TiFe3N (Pm-3m) by PBEsol (remark: doubtful) -> ΔH$_f$ -0.4 eV/atom
RuRhAl$_2$ (P4/mmm) by PBE -> ΔH$_f$ -0.9 eV/atom
NaAg (Fd-3m) by SevenNet-l3i5 (machine-learned potential) -> ΔH$_f$ 0.0 eV/atom
ZrSnS$_2$Se$_2$, free-standing 2D crystal by PBE -> ΔH$_f$ -0.8 eV/atom
Ga$_6$AlAs$_3$Sb$_4$ (R3m) by PBE -> ΔH$_f$ -0.2 eV/atom
MgCdZn$_4$O$_6$ (P3m1) by PW91 (remark: doubtful: it includes the strain energy of another functional's geometry) -> ΔH$_f$ -1.6 eV/atom
cubic zinc sulphide by PBE+D3(BJ) (remark: doubtful: it includes the strain energy of another functional's geometry) -> ΔH$_f$ -0.9 eV/atom; vs experiment: formation enthalpy = -205.2 kJ/mol, or -1.063 eV/atom (cubic, 298 K)
LaNi$_3$B$_2$ (P6/mmm) by LDA (remark: doubtful: it includes the strain energy of another functional's geometry) -> ΔH$_f$ -0.3 eV/atom